r²SCAN+D3(BJ) gives Ce2Cu3Zn (Cm) a density of states within about 0.2 eV of the Fermi energy of 1.102 states/eV per atom.
DFT-PBE gives a (10-10) film of ZnSe (about 10 Å thick, with Te for the outermost Se) an electron affinity (EA) of 3.6 eV.
DFT (r2SCAN) predicts that Ga6NP2As3 (Cm) has a ⟨dNN⟩ for Ga of 2.194 angstrom.
DFT (LDA) predicts that Si3CGe2 (P3m1) has a theoretical band gap Eg of 0.0 eV.
MS2 gives the (0001) omega-Hf surface (16.2 Å film) (remark: doubtful: it includes the strain energy of another functional's geometry) a specific surface energy of 1.9 J m-2.
DFT-PBEsol predicts that Cr2AlAs (P21) has a volume per atom of 13 Å3/atom.
TPSS gives a 2D sheet of 2H-SnS2 (P-3m1) (2 layers) a valence band maximum below the vacuum level of 6.8 eV. When SnS2 (P-3m1) is measured, the ionisation energy is 6.44 eV (single crystal, 300 K, slight surface contamination, possible band bending, XPS).
DFT-PBE gives the (100) CuAl6 surface (C2/m) (13.3 Å film) (remark: doubtful) a density of states within about 0.2 eV of the Fermi energy of 0.415 states/eV per atom.
DFT-PBEsol gives neutral vanadium on the yttrium site in wakefieldite (YVO4) (36-atom cell) a total magnetization of the cell of 2 μ_B.
PBE+D3(BJ) gives a 2D sheet of InSb3Te6 (Cm) (1 layer) a cleavage energy Ecl of 0.5 J m-2.
DFT (r2SCAN) predicts that WRuO4 (Cmmm) has a ΔHf of -1.7 eV/atom.
MACE-MPA-0+D3(BJ) (machine-learned potential) predicts that an oxygen-for-nitrogen substitution (ON) (site 2 of 4) in Sc5AlN6 (P2/m) (1 in 12) has a ΔE_sub of -3.3 eV.
DFT-PBEsol gives the (11-20) GaAl2N3 surface (P3m1) (6.2 Å film) a valence band maximum below the vacuum level of 5.8 eV.
DFT-PBEsol predicts that In3AsP2 (Cc) has a ΔHf of -0.2 eV/atom.
optB86b-vdW predicts that a neutral In vacancy in InAlPAs (P3m1) (36-atom cell) (remark: doubtful) has a total magnetization of the cell of 0.496 μ_B and a maximum atom-resolved spin moment of 0.088 μ_B.
RPBE predicts that the neutral tellurium self-interstitial (Te_{i}) in Hf2SSe2Te (P3m1) (24-atom cell) (remark: doubtful) has a density of states within about 0.4 eV of the Fermi energy of 0.117 states/eV per atom.
hybrid DFT (HSE06) predicts that a (010)-cut slab of HfZrO4 (about 7 Å thick ({100} on the underlying tetragonal axes), with Se for the outermost O) (remark: doubtful: the step to a band edge, which was taken from another method's bands, may not hold here) has a theoretical direct band gap of 0.669 eV.
DFT-PBE gives a neutral Pb vacancy in PbSiGe2 (R3m) (28-atom cell, from the pure elements) a ΔEf of 0.3 eV.
DFT-PBEsol predicts that InGa2Al3P3As3 (Cm) has a theoretical band gap Eg of 1.2 eV.
DFT-PBE predicts that MgInAlO4 (R3m) has a theoretical direct band gap of 2.844 eV.
PET-OMat-S (machine-learned potential) gives the (11-20) Hg2SeTe surface (P3m1) (6.9 Å film) (remark: doubtful: the cell's symmetry or starting geometry may have kept it from a lower structure) a specific surface energy of 0.1 J m-2.
DFT (LDA) predicts that the (10-11) GeSb2Te4 surface (R-3m) (3.7 Å film) (remark: doubtful: the average over energy may be far from the value at the Fermi level itself, and can even change the other way) has a density of states within about 0.2 eV of the Fermi energy of 0.508 states/eV per atom.
SevenNet-0 (machine-learned potential) gives Al5P4As (I-4) a volume per atom of 21 Å3/atom.
DFT (LDA) gives the (11-20) B4 MgO surface (13.2 Å film) (remark: doubtful: it includes the strain energy of another functional's geometry) a specific surface energy of 1.7 J m-2. As measured, MgO (Fm-3m) has a mean surface energy of 1.04 J/m² (powder, heat of solution).
PBEsol+D3 predicts that the (11-20) wurtzite GaSb surface (P6_3mc) (10.8 Å film) (remark: doubtful: it includes the strain energy of another functional's geometry) has a specific surface energy of 0.7 J m-2.
r²SCAN+D3(BJ) gives a 2D sheet of Hf2SSe3 (Pm) (2 layers) (remark: doubtful) a valence band maximum below the vacuum level of 6.0 eV.
PBE+D3(BJ) predicts that neutral molybdenum on the vanadium site (Mo_{V}) in MoVS2Te2 (P3m1) (24-atom cell) has an average outward displacement of the defect's nearest neighbors of 0.048 angstrom and a largest host-atom relaxation distance of 0.048 angstrom.
DFT-PBEsol predicts that the (010) W2MoGeSi5 surface (Cm) (9.1 Å film) has a specific surface energy of 2.4 J m-2.
DFT (LDA) predicts that Fe substituting for Bi (site 3 of 4) in Bi2Se (P-3m1) (12.5% Fe) has a density of states within about 0.4 eV of the Fermi energy of 0.629 states/eV per atom, a spin polarization P close to the Fermi level of -24.13 %, a total magnetization of the cell of 1.905 μ_B and a maximum atom-resolved spin moment of 1.831 μ_B.
DFT-PBEsol predicts that SnSiO4 (P-42_1m) has a unit cell dimension a of 4.473 angstrom and a c-axis lattice parameter of 5.941 angstrom.
DFT-PBEsol predicts that Ni6CuIn3Au2 (Pmm2) has a volume per atom of 16 Å3/atom.
TPSS predicts that the (111) Sr2FeH6 surface (Fm-3m) (4.3 Å film) (remark: doubtful) has an electron affinity (EA) of 0.9 eV.